First-principles data

Q: What does HSE06 give for CaMgNbN3 (C2) (remark: doubtful: it includes the strain energy of another functional's geometry)?
A: The mixing energy relative to Ca$_2$NbN$_3$ and Mg$_2$NbN$_3$ in the C2/c structure is 72.66 meV per atom.